DFT results

the Si vacancy on Si-terminated C40 NbSi2(10-11), top atoms shifted to the lowest form found in the cut's own cell / RPBE + transition-state theory with r2SCAN vibrations (remark: the same calculation in r2SCAN missed its lab check on pure metals' adatoms; its lowest form is 2 × Si vacancy plus Si adatom; a lower path may exist; this form of the face wouldn't be stable in equilibrium) / log10[Dd (cm²/s)] along [010] at T = 300 °C -10.4 / log10 of the mass-transfer surface diffusivity δs·Ds in cm^3/s along [010] at 100 °C, stoichiometric composition -28.5 / log10 of the mass-transfer surface diffusivity δs·Ds in cm^3/s along [010] at 300 °C, stoichiometric composition -22.0 / log10 of the mass-transfer surface diffusivity δs·Ds in cm^3/s along [010] at 400 °C, stoichiometric composition -20.2
tungsten disilicide (WSi2) (I4/mmm, no. 139), vacant W site (Va(W)) / r2SCAN + transition-state theory with r2SCAN vibrations (remark: this method missed its lab check on diffusion in compounds; uses lower magnetic states in which it wasn't relaxed) / log10 of the defect diffusivity in the basal plane in cm²/s at 300 °C -54.9
the Ti adatom on Si-terminated C54 TiSi2(011), top atoms shifted to the lowest form found in the cut's own cell, with a the shortest axis and c the longest / PBEsol + transition-state theory with r2SCAN vibrations (remark: the same calculation in r2SCAN missed its lab check on pure metals' adatoms; its lowest form is Si vacancy plus Si adatom plus Ti adatom; a lower path may exist; a lower form of the defect may exist; this form of the face wouldn't be stable in equilibrium) / log10[Dd (cm²/s)] along [-100] at T = 300 °C -13.5 / log10 of the mass-transfer surface diffusivity δs·Ds in cm^3/s along [-100] at 100 °C, stoichiometric composition -33.2 / log10 of the mass-transfer surface diffusivity δs·Ds in cm^3/s along [-100] at 300 °C, stoichiometric composition -24.8 / log10 of the mass-transfer surface diffusivity δs·Ds in cm^3/s along [-100] at 400 °C, stoichiometric composition -22.5
MoSi2(110) surface Si vacancy (C11b, Mo/Si-terminated), ideal bulk termination / RPBE + transition-state theory with r2SCAN vibrations (remark: the same calculation in r2SCAN missed its lab check on pure metals' adatoms; this ideal face wouldn't be stable in equilibrium) / log10[Dd (cm²/s)] along [-110] at T = 300 °C -7.4